AlN (P63mc), ordered alloy with C on 1 of 8 Al sites, wurtzite structure, neutral Al7CN8 cell of symmetry Cm, in shear on (10-10) along [-12-10], other stresses relaxed / DFT (r2SCAN) (remark: the cell distorts with no load, and only one orientation of that was followed; on a k-mesh that may miss the band edges) / calculated band gap at 0% shear strain (highest occupied to lowest unoccupied level, zero if the dopant adds carriers): 1.44 eV / calculated band gap at 1.4% shear strain (highest occupied to lowest unoccupied level, zero if the dopant adds carriers): 1.44 eV / calculated band gap at 3.5% shear strain (highest occupied to lowest unoccupied level, zero if the dopant adds carriers): 1.44 eV / calculated band gap at 7% shear strain (highest occupied to lowest unoccupied level, zero if the dopant adds carriers): 1.44 eV / calculated band gap at 10.5% shear strain (highest occupied to lowest unoccupied level, zero if the dopant adds carriers): 1.45 eV / calculated band gap at 14% shear strain (highest occupied to lowest unoccupied level, zero if the dopant adds carriers): 1.46 eV